Calculated properties

## Zr substituting for one Rh atom in the outermost plane of stepped Rh(211)
rev-vdW-DF2 results
height of Zr relative to the top atomic plane of the clean surface: 0.15 Å
off-centre displacement of the zirconium atom: 0.22 Å
closest zirconium–rhodium contact distance: 2.60 Å
net Bader charge of Zr: 1.44 e
largest shift in a host atom's position: 0.06 Å

## Zr in place of one Ni atom 3.8 Å below the Ni-terminated δ-Ni2Si(100) surface, axes b < a < c
rev-vdW-DF2 results
remark: a whole plane shifted sideways, so it may depend on the slab's size
height of Zr relative to the top atomic plane of the clean surface: -3.37 Å
off-centre displacement of the zirconium atom: 0.41 Å
closest zirconium–silicon contact distance: 2.57 Å
closest zirconium–nickel contact distance: 2.62 Å
net Bader charge of Zr: 1.34 e
largest shift in a host atom's position: 0.63 Å